1. alpha-V$_{2}$O$_{5}$ (Pmmn, #59), -3% (100) biaxial strain: PBEsol+DMFT largest lasting moment of a d shell in the paramagnet 0.000 μB, largest instantaneous moment of a d shell 1.460 μB